Calculated properties

| Crystal | Space group | System | Theory | Remark | Result |
|---|---|---|---|---|---|
| monoclinic hafnium(IV) oxide | P2_1/c, No. 14 | interstitial H atom complexed with an interstitial N atom, in the q = 0 charge state | r²SCAN | - | Bader charge on a single O atom at 1.7 Å from the defect centre -0.88 e; Bader charge on a single O atom at 2.3 Å from the defect centre, the lower of 2 distinct values there -1.37 e; O QTAIM charge (single atom, 2.3 Å from the defect centre, higher-valued of 2 site types there) -1.29 e; Bader charge on a single Hf atom at 2.3 Å from the defect centre 2.63 e; Bader charge on a single O atom at 2.5 Å from the defect centre -1.36 e; Bader charge on a single Hf atom at 2.5 Å from the defect centre 2.62 e |
| clean a-InGaZnO4 slab | - | N atom (bonded to 2 C and Hf, and to Zn of the surface) of intact adsorbed HfCp(NMe2)3, θ = 0.86 nm⁻² | r²SCAN ΔSCF on r²SCAN+rVV10 geometries | its lab check passed, but had no case like this; one small patch, and a learned potential made the glass | N 1s core-electron binding energy (CEBE) from the adsorbate-free substrate's vacuum level on a scale anchored to one measured line 404.28 eV |
| amorphous In-Ga-Zn-O (In:Ga:Zn = 5:1:3) | - | O atom (bonded to 3 In and 1 Zn at 2.11 to 2.35 Å), quenched, defect-free, sample ID 1 | r²SCAN with semicore states | such values missed their lab check; a learned potential made the glass | ¹⁷O QCC (C_Q) 3.82 MHz |
| the gas-phase dissociative electron attachment e⁻ + NbMe3 → NbMe2⁻ + CH3 | - | - | CCSD(T)//ωB97X-D3(BJ) | not checked against measurements; a ground state's spin is unsure | thermochemical threshold at 0 K 2.15 eV |
| gas-phase ion-pair formation e⁻ + nOctSH → CH3CH2CH2CH2CH2CH2CH2⁺ (rearranged) + CH2SH⁻ + e⁻ | - | parent molecule: 1-octanethiol | B2GP-PLYP-D3(BJ)//ωB97X-D3(BJ) | not checked against measurements | thermochemical threshold at 0 K 9.78 eV |
| gaseous BOCl | - | name: chlorooxoboron | r²SCAN-D4//ωB97X-D3(BJ) | not checked against measurements | ionisation energy (vertical) 12.41 eV; IP_ad 12.17 eV; adiabatic electron affinity EA_ad 0.33 eV; negative-ion vertical detachment energy 1.97 eV |
| 4H-SiC | P63mc | interstitial B, net spin 0 μB at charge +3 and 1 μB at charge +2, in a metastable form at charge +2 | HISS | this method missed its lab check | (3+/2+) charge transition level above the VBM 1.72 eV; (3+/2+) charge transition level below the CBM 1.96 eV |
| copper | - | C interstitial migration, path: the lowest for long-range travel | RPBE | the same calculation in PBEsol missed its lab check | ΔP_min, lowest principal value of the transition-state elastic dipole tensor less the orientational average of the ground-state one (P > 0 for expansion) -3.3 eV; intermediate principal component of the activation elastic dipole, saddle point minus orientation-averaged ground state (positive if it expands the crystal) -2.7 eV; largest principal value of the saddle-point elastic dipole tensor relative to the orientationally averaged ground-state dipole tensor (positive for lattice expansion) 11.1 eV |
| reactant complex of the gas-phase reaction CH3C(O)OH + Si(NH2)(OSiH3)3 → NH3 + Si(OSiH3)3(OC(O)(CH3)) | - | singlet; second reactant: a molecular model of an amino group on oxide; surface modeled: silicon oxynitride | PBE0-D3(BJ)//ωB97X-D3(BJ) | not checked against measurements | enthalpy change from the free reactants at 298 K -46.7 kJ mol⁻¹ |
| the reaction SiBrI2* → SiBrI* + I* on Si-terminated Mo3Si(110) | - | - | optB88-vdW//rev-vdW-DF2 | not checked against measurements | ΔE_rxn (species adsorbed separately) 0.08 eV |
| the hcp Ru(0001) / one sheet of 2H-TaS2 / hcp Ru(0001) junction | - | listed from the bottom up, matched at 13:9:13 surface cells, strained by up to 1.3%, each crystal's close-packed rows turned from the last one's by 14° then 14°, taking the sheet's zigzag rows | vdW-DF-cx | the same calculation in r2SCAN missed its lab check; an idealized interface | work of adhesion (between the 2H-TaS2 and the upper Ru) 2.12 J/m² |
| gaseous HfCl3(OPh)⁻ | - | doublet, anion of: trichloro(phenoxo)hafnium | ωB97X-D3(BJ) | - | Hf partial atomic charge (Hirshfeld) 0.43 e; Hirshfeld net atomic charge on each chlorine -0.34 e; Hirshfeld charge on the phenoxo ligand -0.40 e; Hirshfeld spin population ρ_spin(Hf) 0.85; Hirshfeld ρs per Cl atom 0.03; Hirshfeld spin population on the phenoxo ligand 0.04 |